First-principles data

monoclinic HfO₂, Hg_Hf center, net magnetization 0 μB (q = +2), 1 μB (q = +1) by HISS + one-dimensional multiphonon theory with HSE06 coupling (remark: the host also self-traps holes; such values missed their lab check badly, and real capture can be far faster) → σp (direct multiphonon, 300 K, q = +1) 6.4e-18 cm²